First-principles data

A neutral Al vacancy (site 4 of 4) in Al4P3Sb (R3m) (32-atom cell) was studied in GGA-PBE, where its average nearest-neighbor outward relaxation at the defect site equals -0.061 Å and its max. displacement of host atoms equals 0.173 Å. hexagonal Nb4C3N (P-6m2) was studied in LDA (VWN), where its average DOS within approximately ±0.4 eV of the Fermi level equals 0.643 states/eV per atom. Within GGA-PBEsol, B3 aluminum monophosphide is found to have a calculated widest band gap in the vicinity of the Fermi level of 1.458 eV and a calculated electronic gap between occupied and empty levels of 1.458 eV. As measured, it has a band gap of 2.45 eV (zincblende, 298 K, indirect). A (100) film of NbSiAs (about 10 Å thick, with Sn for the outermost As) was studied in r²SCAN, where its average DOS within approximately ±0.2 eV of the Fermi level equals 0.459 states/eV per atom. A bismuth atom occupying a tin lattice site (Bi_{Sn}) (next to 3 S and 3 Se) in trigonal TiSn2S3Se3 (P3m1) (25% Bi) was studied in r²SCAN+D3(BJ), where its average DOS within approximately ±0.4 eV of the Fermi level equals 0.185 states/eV per atom. Within PBE+D3(BJ), a two-dimensional (2D) nanosheet of rhombohedral Sb2STe2 (R3m) (3 layers) is found to have an avg. NN distance r_NN of 2.900 Å, a separation of the outermost nuclei along the surface normal of 26.41 Å and a mean interlayer spacing ⟨d⟩ of 9.646 Å. Within r²SCAN+rVV10, a neutral S vacancy (next to 3 Al and 1 Cd) in Cd2Al3CrS8 (R-3m) (28-atom cell) is found to have a total magnetization of the cell of 6 Bohr magnetons and a maximum spin magnetic moment on a single atom of 2.785 Bohr magnetons. trigonal La6Ag2SiGeS14 (P3) was studied in GGA-PBEsol, where its calculated band-gap energy equals 1.82 eV. A two-dimensional (2D) nanosheet of Mn2P2Se5S was studied in GGA-PBE (remark: not the ground state), where its WF equals 4.66 eV. orthorhombic Cd3ZnSeS3 (Pmm2) was studied in revTPSS (remark: doubtful: it includes the strain energy of another functional's geometry), where its formation energy equals -0.58 eV per atom. Within rVV10, a two-dimensional (2D) nanosheet of monoclinic Sn2Pt2S3Se5 (Pm) (2 layers) (remark: doubtful) is found to have an ionization potential of 5.78 eV. Within r²SCAN+rVV10, monoclinic Be12Ti (C2/m) is found to have an average DOS within approximately ±0.4 eV of the Fermi level of 0.197 states/eV per atom. The (100) surface of HfIrSi2 (Pmn21) (8.1 Å film) was studied in GGA-PBE, where its WF equals 4.48 eV. Within DFT-LDA, the (11-20) surface plane of rhombohedral In2Al3P2As3 (R3m) (8.1 Å film) is found to have an ionization potential of 5.47 eV. The (010) surface of TiVCo2Si2 (P21/m) (5.5 Å film) was studied in GGA-PBE, where its γ_surf equals 2.72 J m⁻². Within GGA-PBE, orthorhombic distrontium copper trioxide (Immm) is found to have a formation energy of -2.09 eV per atom. A silicon atom occupying an arsenic lattice site (Si_{As}) in rhombohedral NaSn2As2 (R-3m) (1 in 14) was studied in GGA-PBEsol, where its average DOS within approximately ±0.4 eV of the Fermi level equals 0.306 states/eV per atom. A lead atom occupying an antimony lattice site (Pb_{Sb}) (site 2 of 2) in a sheet of Bi2Sb2SeSTe4 (1 in 4) was studied in GGA-PBE, where its unit-cell parameter a equals 4.279 Å, its unit cell dimension b equals 7.414 Å, its separation of the outermost nuclei along the surface normal equals 7.451 Å, its mean dopant–neighbour distance over the 6 closest atoms equals 3.192 Å and its relative variation of the area per atom equals 0.490 %. Within PET-OMat-S (machine-learned potential), Ge2Si (P3m1) is found to have an atomic volume of 22.6 Å³ per atom. Within GGA-PBE, a zinc atom occupying a bismuth lattice site (Zn_{Bi}) in a sheet of BiSbSe3 (1 in 7) (remark: doubtful) is found to have a WF of 5.47 eV. Within PET-OMat-S+D3(BJ) (machine-learned potential), a two-dimensional (2D) nanosheet of rhombohedral dibismuth tritelluride (R-3m) (3 layers) is found to have a cleavage energy of 0.42 J m⁻². The neutral sodium vacancy (V_{Na}) (site 3 of 4) in orthorhombic Na6AuCuO4 (Cmmm) (48-atom cell) was studied in RPBE, where its calculated widest band gap in the vicinity of the Fermi level equals 1.682 eV and its calculated electronic gap between occupied and empty levels equals 0.000 eV. orthorhombic Ni4GeSi3 (Amm2) was studied in AM05, where its average DOS within approximately ±0.4 eV of the Fermi level equals 0.302 states/eV per atom. Within GGA-PBE, a two-dimensional (2D) nanosheet of In8Se4Te3S is found to have a formation energy of -0.45 eV per atom. Within r²SCAN, tetragonal K2ICl (P4/mmm) is found to have an atomic volume of 38.3 Å³ per atom. Within PBE+D3(BJ), N substituting for O in LiIO3 (P63) (16.7% N) is found to have a total magnetization of the cell of 1 Bohr magnetons and a maximum spin magnetic moment on a single atom of 0.852 Bohr magnetons. Within r²SCAN, orthorhombic Hf4CN3 (Cmmm) is found to have an average DOS within approximately ±0.4 eV of the Fermi level of 0.250 states/eV per atom. Within GGA-PBE, the (001) surface of GeTe (Pnma) (8.5 Å film) is found to have an ionization potential of 4.63 eV. Within GGA-PBEsol, the (100) surface plane of orthorhombic Nb2CTe (Imm2) (9.6 Å film) is found to have an average DOS within approximately ±0.2 eV of the Fermi level of 0.538 states/eV per atom. Within GGA-PBEsol, the (10-10) surface of lonsdaleite (C) (P63/mmc) (6.5 Å film, hydrogen-capped) is found to have an ionization potential of 3.21 eV. Within PBE+D3(BJ), orthorhombic SnSeS (Imma) is found to have a shear modulus (VRH average) of 24.85 GPa, a VRH Young's modulus of 61.34 GPa, a mixing enthalpy with respect to Fd-3m SnS2 and Fd-3m SnSe2 of 0.671 meV atom⁻¹, a Poisson's ratio (Voigt–Reuss–Hill average) of 0.234, a polycrystalline longitudinal elastic wave velocity v_l of 3.769 km s⁻¹ and an aggregate shear-wave velocity V_S of 2.221 km s⁻¹. tetragonal Sr2Ca2AsPBr2 (I4/mmm) was studied in PET-OMAD-S+D3(BJ) (machine-learned potential), where its atomic volume equals 26.5 Å³ per atom.